First-principles data

At the DFT-r2SCAN level, Ti2CuSb3 (P-4m2) shows a B0 of 101 GPa.
According to r2SCAN+rVV10, MoSc (P4/nmm, no. 129) has a B0 of 103 GPa.
According to DFT-r2SCAN, Cu3Ag (P4/nmm) has a B0 of 140 GPa.
At the DFT-r2SCAN level, pyrochlore Gd2Mn2O7 shows a B0 of 207 GPa.